zinc blende carborundum | PBEsol+D3 (remark: doubtful: it includes the strain energy of another functional's geometry) | ΔE (vs. P3m1 phase) -1.06 meV per atom